DFT results

With G0W0 from r2SCAN + r2SCAN relaxation energies, we obtain for a substitutional Mo impurity at the Ta site (Mo_Ta) in LiNbO3-type LiTaO3 (remark: less sure for a partly filled d or f shell; a charge may not be stable; the host's gap is unsure; not converged with the cell's size; not checked against measurements) an ε(+/0) − E_v of 3.58 eV. With hybrid DFT (HSE06), we obtain for a substitutional Ag impurity at the Zr site (Ag_Zr) in tetragonal ZrO2 (remark: less sure for a partly filled d or f shell; a charge may not be stable; the host's gap may be too narrow) an ε(+/0) − E_v of 1.19 eV, an E_c − ε(+/0) of 4.55 eV, an ε(0/−) − E_v of 1.22 eV and an E_c − ε(0/−) of 4.52 eV.